Computed values

Calculations on a surface As atom (bonded to H and 3 Ga; 0.4 Å below the adsorbate-free surface's top heavy atom) beside the adsorbed product of the step H2S → SH* + H* (H2S dissociates at a bond to H) on bare GaAs(110) (coverage 0.74 per nm²) with PBEsol ΔSCF on r2SCAN+rVV10 geometries (remark: its lab check passed, but had no case like this; its calibration, in a metal, may not carry over; the product may have lower forms) yield a core-level As 3d5/2 binding energy (from the vacuum level of the adsorbate-free surface, calibrated to one measured line) of 46.30 eV. With GGA-PBEsol, we obtain for polar orthorhombic (Pca21) HfO2 with Y on 6.25% of the cation sites, Gd on 6.25% of the cation sites and compensating vacancies on 3.12% of the O sites (stress-free, one quasi-random Hf28Y2Gd2O62 cell, uniform polarization reversal with the polar and spacer layers swapping roles) (remark: not checked against measurements) a switching barrier of 44.8 meV per formula unit, an energy of the reversed state relative to the start, with the dopants left in place of 39.2 meV per formula unit and a spontaneous polarization (half the charge switched along c) of 42.6 μC/cm². Calculations on an F atom (bonded to Al of the surface; accepting an H bond from O) of reacted HF (split into F (on Al) and H2O (with OH from the slab, with no bond to the surface)) on hydroxylated α-Al$_{2}$O$_{3}$(0001) surface with 5.1 terminal and 5.1 bridging OH groups per nm² (adsorbate coverage of 0.73 per nm²) with PBEsol ΔSCF on r2SCAN+rVV10 geometries (remark: its lab check passed, but had no case like this; other products may be lower) yield a core-level F 1s binding energy (from the vacuum level of the adsorbate-free surface, calibrated to one measured line) of 690.96 eV. With r2SCAN molecular dynamics, we obtain for the recoil ejection of N from the surface of pristine Cu(110) after an uptake of 11.2 N atoms nm⁻² (outermost surface N, 4-fold coordinated to Cu, one run after a 6.331 eV kick straight out along the normal, lateral cell area 0.72 nm², 0 K) a force pulling the N back (at 82.36 fs) of 0.09 eV/Å.